formula & system & functional & remark & (-1/-2) charge transition level above the VBM of monolayer WSe$_2$ [eV] & ε(-1/-2) below the CBM of monolayer WSe$_2$ [eV] & E$_t$ − E$_v$ (-1/-2), a-HfO$_2$ [eV] & depth of the (-1/-2) defect level below the conduction band edge of amorphous HfO$_2$ [eV] \\
\hline
V_W near the a-HfO$_2$/1L-WSe$_2$ interface & 3.2 Å deep in single-layer WSe$_2$ (interface 2), Se-coordinated site, CN = 6 & HSE06+D3(BJ) & one site in one model; the carrier is trapped on other atoms nearby; a broken-symmetry spin state; this method missed its lab check & 0.73 & 1.02 & 3.02 & 2.53 \\